- H-passivated Si(100)-2×1 with each dimer atom bonded to one H, reaction BCl3 → BCl2* + Cl*, slab cell with a surface area of 1.18 nm²: HSE06-D3(BJ)//r2SCAN+rVV10 (remark: not checked against measurements) reaction energy before product desorption, relative to the separated reactants, with the surface annealed -0.30 eV
- amorphous InGaZnO4, Ga atom (bonded to 4 O; 2.90 Å from the defect) at an O vacancy holding one H (charge -1; as H on metal; the missing O was bonded to 2 Ga and 1 Zn; nearest metals Ga at 1.9 Å, Zn at 2.5 Å, Ga at 2.9 Å, Ga at 3.1 Å and In at 3.6 Å): HSE06 on r2SCAN geometries (remark: such values missed their lab check; a learned potential made the glass; metals trap two of the electrons, and in HSE06 such forms are almost never as stable as charge +1; includes a lasting rearrangement of the glass) ⁷¹Ga QCC (C_Q) 14.6 MHz
- amorphous oxide of In and Zn in the atomic ratio 1:5, Zn atom (bonded to 4 O; 3.98 Å from the defect) at an O vacancy holding one H (charge -1; as H on metal; the missing O was bonded to 1 In and 3 Zn; nearest metals Zn at 1.8 Å, Zn at 2.2 Å, In at 2.3 Å, Zn at 2.5 Å and Zn at 3.1 Å): r2SCAN meta-GGA (remark: such values missed their lab check; a learned potential made the glass; it may ionize in a larger cell; metals trap two of the electrons, and in HSE06 such forms are almost never as stable as charge +1; the sign means little, as η is near 1) ⁶⁷Zn quadrupole coupling C_Q (eQV_zz/h) 34.8 MHz, electric field gradient asymmetry parameter 0.99
- Ge (Fd-3m), Al on Ge's site at the 90° Shockley partial, Burgers vector 1/6⟨112⟩, line along ⟨110⟩, glide plane (111), core structure: glide set, with the double-period reconstruction, one defect per 16.1 Å of line: r2SCAN meta-GGA (remark: this method missed its lab check in Si) defect–dislocation interaction energy, attraction counted as positive, Fermi energy 0.02 eV above the valence band edge 0.32 eV, defect–dislocation interaction energy, attraction counted as positive, Fermi energy 0.24 eV above the valence band edge 0.32 eV